Computed values

Calculations on ruthenium diselenide in C2/m with rev-vdW-DF2 yield a formation energy of -0.3 eV per atom. Experiment gives RuSe2 (Pa-3) a formation enthalpy of -175.3 kJ/mol (298 K).
With HSE06 hybrid DFT, we obtain for scheelite-type RbO4I (001) (6.5 Å film) a surface energy of 0.1 J/m².
Calculations on neutral interstitial H in CaYPd6 in P-6m2 (24-atom cell) with HSE06 hybrid DFT yield a density of states within about 0.4 eV of the Fermi level of 0.256 states/eV per atom.
Calculations on a 2D sheet of InGa3Se3S in Pm (2 layers) with r2SCAN+D3(BJ) (remark: doubtful) yield an electron affinity of 4.1 eV.
Calculations on Au2Sn (101) in I4/mmm (13.6 Å film) with HSE06 hybrid DFT (remark: doubtful: it includes the strain energy of another functional's geometry) yield a surface energy of 0.7 J/m².
With r2SCAN+rVV10, we obtain for Zn on the Li site in lithium manganese dioxide in Fddd (1 in 8) (remark: doubtful) a calculated widest gap near the Fermi level of 0.408 eV.
With BEEF-vdW, we obtain for the neutral Sc vacancy (site 1 of 5) in Y3Sc5N8 in Cm (32-atom cell, from the pure elements) (remark: doubtful: it includes the strain energy of another functional's geometry) a formation energy of 9.0 eV.
With r2SCAN meta-GGA, we obtain for the neutral Te vacancy in HfSeTe in C2/m (36-atom cell) a density of states within about 0.4 eV of the Fermi level of 0.317 states/eV per atom.
With DFT (PBEsol), we obtain for Re on the Mo site in MoNi3 in P63/mmc (1 in 6) a substitution energy of 0.5 eV.
Calculations on In on the Ga site in Sr3Ga2P4 in C2/c (1 in 8) with DFT (PBEsol) yield a calculated widest gap near the Fermi level of 0.995 eV and a calculated gap between filled and empty levels of 0.995 eV.
Calculations on the (110) surface of TiIrO4 in I41md (9.3 Å film) with DFT-LDA yield an electron affinity of 6.8 eV.
With HSE06 hybrid DFT, we obtain for HfAgGe2 (100) in P4/nmm (3.8 Å film) (remark: doubtful: it includes the strain energy of another functional's geometry) a surface energy of 1.3 J/m².
With HSE06 hybrid DFT, we obtain for Sr on the Na site in NaBeAs in P63/mmc (1 in 8) a substitution energy of -0.3 eV.
With HSE06 hybrid DFT, we obtain for a neutral Sn-on-As antisite defect in Ta4SnC2As in P-6m2 (32-atom cell, from the pure elements) (remark: doubtful: it includes the strain energy of another functional's geometry) a formation energy of 2.1 eV.
With HSE06 hybrid DFT, we obtain for Cs2InBiI6 in R3 (remark: doubtful) a calculated band gap of 1.3 eV.
Calculations on a neutral Se-on-Sn antisite (next to 3 S and 3 Se) in Pb3SnS3Se in Cm (48-atom cell, from the pure elements) with r2SCAN meta-GGA (remark: doubtful: it includes the strain energy of another functional's geometry) yield a formation energy of 1.5 eV.
With DFT (PBEsol), we obtain for the (0001) surface of FeCuO3 in R-3 (4.5 Å film) (remark: not the ground state) a work function of 5.3 eV.
With DFT (PBEsol), we obtain for ScCo2Sn in P4/mmm a net magnetic moment of 0.2 μB per atom. In experiments on ScCo2Sn (Fm-3m), the saturation moment per atom is 0.255 μB (at 4.2 or 5 K).
With DFT (PBEsol), we obtain for Mg substituting for Li in Li2Sn2Se3 in P-1 (1 in 10) a substitution energy of 0.5 eV.
With PBEsol+D3(BJ), we obtain for MgGa2 (110) in I4/mmm (6.4 Å film) a work function of 3.9 eV.
With EAM (force field), we obtain for NiAu5Cu6 in Cmmm a volume of 14 Å³ per atom.
With N12, we obtain for Mg2Zn3S4Te in R3m a hole mass (harmonic mean over directions) of 0.395 m_e.
With SOGGA, we obtain for the (10-10) surface of Zr6CN2 in P-31m (19.6 Å film) (remark: doubtful: it includes the strain energy of another functional's geometry) a surface energy of 2.2 J/m².
Calculations on Rb2AgNbS4 (100) in Fddd (4.4 Å film) with r2SCAN meta-GGA yield a surface energy of 1.0 J/m².
With r2SCAN+D3(BJ), we obtain for the neutral Hf vacancy in 1T-hafnium(IV) telluride in P-3m1 (27-atom cell) a mean outward shift of the defect site's first shell of neighbours of 0.005 Å and a largest shift of a host atom of 0.054 Å.
Calculations on magnesium boronitride in P63/m with DFT (PBEsol) yield a static dielectric constant of 12.
With HSE06 hybrid DFT, we obtain for the (100) surface of Rh2Ge in Pnma (8.1 Å film) a work function of 4.6 eV.
With r2SCAN meta-GGA, we obtain for B substituting for Zn in a sheet of ZnMoO4 (1 in 6) (remark: doubtful) an ionization potential of 5.3 eV.
With HSE06+D3(BJ), we obtain for a 2D sheet of Cu2HfSe3 in P21/m (1 layer) a calculated smallest direct gap of 1.190 eV and a hole mass (harmonic mean over directions) of 0.515 m_e.
Calculations on Cd on the Tl site (6-fold site) in Nb2Tl5S4Cl9 in Immm (1 in 10) with r2SCAN meta-GGA yield a substitution energy of 1.1 eV.
With rev-vdW-DF2, we obtain for MgSbSe3 in R-3 an onset of strong absorption (10 per μm) of 1.181 eV, a reflectance at 589 nm of 31.55 %, a refractive index at 589 nm of 2.549, an extinction coefficient at 589 nm of 1.517, a refractive index at 193 nm of 1.835 and an extinction coefficient at 193 nm of 2.002.
Calculations on the neutral Ag vacancy in Pd2AgCuIn in R3m (35-atom cell, from the pure elements) with PET-OMAD-S (machine-learned potential) yield a formation energy of 1.5 eV.